First-principles data

Q: What does HSE give for CsK2Lu3O6 (C2/m)?
A: The calculated lowest direct bandgap is 5.13 eV, the density is 7.07 g/cc and the energy relative to competing phases is 23 meV per atom.

Q: What does r2SCAN+U give for LiNi3F12 (R3)?
A: The net magnetization is 0.2 μB per atom.

Task: estimate the r2SCAN+U result for Ba3FeNb2O9 (P-3m1).
Answer: E_form -3.1 eV per atom

Q: What does r²SCAN give for ordered K0.25Li0.75I (I-42m)?
A: The E_form is -1.4 eV per atom.

Task: estimate the r²SCAN result for AuBe2 (Fd-3m).
Answer: atomic volume 11 Å3/atom

Q: What does r2SCAN+U give for Li7Co4O12 (C2)?
A: The atomic volume is 8 Å3/atom.

Q: What does PBEsol+DMFT at 600 K, paramagnetic give for CdCl2-type NiCl2 (R-3m) (double counting: following, kelvin: 600)?
A: The DMFT band gap in the paramagnetic phase is 4.9 eV, the maximum persistent local magnetic moment along one axis in the paramagnetic state (DMFT) is 1.9 Bohr magnetons and the largest DMFT instantaneous local moment m_inst along the spin quantisation axis is 1.91 Bohr magnetons.
Experiment gives NiCl2 (R-3m) a band gap of 4.7 eV.

Task: estimate the r2SCAN+U result for KCr2F6 (Cm).
Answer: maximum magnetic moment on an individual atom 3.05 Bohr magnetons, saturation magnetic polarisation J_s 0.64 T and energy gain of the FM state over the most stable alternative spin configuration 18 meV per magnetic atom